Y₂O₃(111) (bixbyite, hydroxylated, bridging OH: 3.1 nm⁻²), surface Y atom (bonded to 5 O, and to 2 O of the adsorbate; 1.4 Å below the adsorbate-free surface's top heavy atom) beside reacted acetylacetone (enol) (split into C5H7O2 (on Y) and H (on O)), coverage 0.52 per nm²
functional: HSE06 ΔSCF on r2SCAN+rVV10 geometries
remark: its lab check passed, but had no case like this; its calibration, in a metal, may not carry over; other products may be lower; less sure for a transition metal in a compound
core-level Y 3d5/2 binding energy (from the vacuum level of the adsorbate-free surface, calibrated to one measured line): 160.71 eV

reaction Co(tmeda)Cl2* → Co(CH3N(CH3)CH2CHN(CH3)CH3)Cl2* + H* on Si-terminated CoSi2(111) precovered with 6.1 Co per nm², 1.49 nm² cell, tmeda: tetramethylethylenediamine
functional: harmonic transition-state theory on rev-vdW-DF2
remark: this method missed its lab check on clean surfaces' barriers; an adsorbed state may be short-lived; the barrier may be too high, as the path starts above the reactants' lowest state; may be too fast, as any rise to the separated fragments isn't counted
log10 of the forward rate constant in s⁻¹ (200 °C): -0.3
log10 of the forward rate constant in s⁻¹ (300 °C): 1.8
log10 of the forward rate constant in s⁻¹ (400 °C): 3.3

hydroxylated hexagonal La₂O₃(0001) at a coverage of 10.0 OH per nm², reaction O-H* + O-AlCl2* → (O)2AlCl* + HCl (later ligand exchange; following O-H* + AlCl3 → O-AlCl2* + HCl; the grafted Al is bonded to one O and one OH of the surface), 1.20 nm² cell
functional: HSE06-D3(BJ)//r2SCAN+rVV10
remark: not checked against measurements; the initial surface has a lower form
reaction energy (to the separated products): 1.59 eV

MoO₂Br₂* → MoO₂Br* + Br* on Mo(321) precovered with 10.8 O/nm², 1.11 nm² cell
functional: rev-vdW-DF2
remark: this method missed its lab check on clean surfaces' barriers; the layer rearranges into a higher form than its reference, and a lower one may exist; the clean surface's value is doubtful
energy of the transition state less that on the clean surface, both relative to the gas: 3.47 eV

H₃O⁺-assisted cleavage of the Si–N bond of Si(NHSiH₃)(NH₂)₂-NHSiH₃ (a Si3N4 model cluster) by H₃PO₄ in water, 3 further explicit waters, etchant at 1 mol/L, its parts already together, associative path
functional: ωB97M-V/SMD//B3LYP-D4
remark: this method missed its lab check; the change with temperature is unreliable; probably overstates the barrier, as another protonated group would leave first; ωB97M-V's Si-N barriers are far below those from measured etch rates
Gibbs energy barrier at 80 °C (largest rise from the reactants or any minimum reached first): 39.5 kJ/mol
log10 of the Eyring rate per bond in s⁻¹ (80 °C, 1 mol/L of preassociated etchant): 7.0
Gibbs energy barrier at 160 °C (largest rise from the reactants or any minimum reached first): 42.1 kJ/mol
log10 of the Eyring rate per bond in s⁻¹ (160 °C, 1 mol/L of preassociated etchant): 7.9

free-standing fluorite (Fm-3m) CeO₂(111) slab with 5 cation layers, at +2% biaxial strain, bare
functional: one-shot HSE06 on r2SCAN+rVV10 orbitals and geometries
remark: this method missed its lab check; the k-mesh can miss a band edge
ionisation energy (from the bulk band edge, mean of both faces): 7.05 eV

HZO (HfZrO₄) in Pc, defect pair of a vacancy on the oxygen sublattice and a hydrogen interstitial defect, on the O site with 2 Hf + 2 Zr neighbours at a mean 2.19 Å, net spin 0 μB at charge -1 and 1 μB at charge -2, in a metastable form at charge -2
functional: DD-r2SCAN
transition level above valence band (-1/-2): 5.72 eV
transition level below conduction band (-1/-2): 0.61 eV

the reaction Si2H6* → 2 SiH3* on Si-terminated tetragonal MoSi2(112) precovered with 16.9 F per nm², 1.24 nm² cell
functional: harmonic transition-state theory on RPBE//rev-vdW-DF2
remark: the layer has a lower arrangement that the search missed; the surface itself rearranges; the layer rearranges into a higher form than its reference, and a lower one may exist; may include a further rebuilding of the surface; only an estimate, as no saddle converged
log10 of the reaction probability per collision from the gas (300 °C, if the layer doesn't block it): -39.9

4H-silicon carbide, defect pair of a vanadium atom occupying a silicon lattice site and a native carbon interstitial, 4H polytype, charge +3, Cs symmetry
functional: r²SCAN
mean distance from C to 2 C neighbours (for the defect's C): 1.411 Å
net spin moment: 0 μB

α-cristobalite SiO2(101) with 4.9 single silanols per nm², band of the O-H stretch of hydrogen-bonded OH bonded to Hf and Si (one mode per cell) at the reacting site before the step O-HfI3* + H → O-HfI2* + HI (earlier: HfI4 binds at O-H and loses I as HI), 1.6 nm² cell
functional: GGA-PBEsol
remark: such values missed their lab check in r2SCAN+rVV10
harmonic wavenumber: 3183 cm-1

MoCl₅ adsorbed on hydroxylated β-Ga₂O₃(010) with 5.8 terminal OH and 5.8 bridging OH per nm², coverage 0.73 per nm², intact
functional: r2SCAN+rVV10
remark: at best metastable, as a reacted form is lower in r2SCAN+rVV10; a bond of the surface opens
deformation energy of the surface: 3.57 eV
deformation energy of the adsorbate: 1.52 eV
interaction energy of the deformed adsorbate and surface: -7.43 eV
nonlocal dispersion term of the adsorption energy: -0.53 eV
zero-point energy change on adsorption: 0.03 eV
highest harmonic wavenumber of the adsorbate: 401 cm-1

AbbA BccB In₂SSe homobilayer of GaSe-type layers, sequence S-In-In-Se / Se-In-In-S from the bottom up, sites lettered from the bottom, anions in capitals
functional: LDA
remark: not checked against measurements
interlayer spacing between the facing atomic planes: 2.900 Å
electrostatic potential step (vacuum above minus below): -21.5 mV
interlayer shear mode of rigid layers: 14.5 cm-1
interlayer breathing mode of rigid layers: 26.2 cm-1
mean electrostatic potential at the upper layer's atoms minus the lower's: -21.6 mV

α-AlF₃(011̄2) at its sixfold-coordinated site, reaction Al* + F* + CH4(g) → Al(CH3)* + HF(g) at a top Al atom (originally bonded to 6 F), 1.92 nm² cell
functional: rev-vdW-DF2//r2SCAN+rVV10
remark: not checked against measurements
reaction energy of the ligand's uptake: 2.01 eV

wurtzite AlN in P63mc, Ga on Al's site next to a vacancy of N, charge -2, spin 1/2, about Cs symmetry, nucleus: Al with 4 N at 1.86 to 1.90 Å, 5.25 Å from the atom with the most spin, mean of 2 alike
functional: DD-PBE0 on HSE06 geometries
quadrupole coupling eQVzz/h of ²⁷Al: -2.96 MHz
net spin on the atom (in its Voronoi cell): 0.010 electrons

Si(100)-(2×1), with one NH2 and one H on each dimer, and every NH2 on the same side of the row, etch step (*Si)2(*SiH)Si(NH2) + HCl(g) → (*Si)2SiCl(NH2) + *SiH2 (HCl breaking the Si-Si dimer bond), 1.18 nm² cell
functional: HSE06-D3(BJ)//r2SCAN+rVV10
remark: not checked against measurements
reaction energy (from the separated reactants to the product): -1.08 eV

Si₃N₄/Al₀.₂₅Ga₀.₇₅N (polar faces), N atom (bonded to 3 Si at 1.73 to 1.88 Å; 3.5 Å from the defect's centre; 3.7 Å into the amorphous Si3N4 from the interface at the metal face (0001) of Al0.25Ga0.75N) at an N vacancy (charge -1; 5.3 Å into the amorphous Si3N4 from the interface at the N face (000-1) of Al0.25Ga0.75N) in a stack
functional: HSE06 ΔSCF
remark: atoms' shifts narrowly missed their lab check; one small model of the interface
core-level N 1s binding-energy shift (relative to the same atom without the defect): -0.37 eV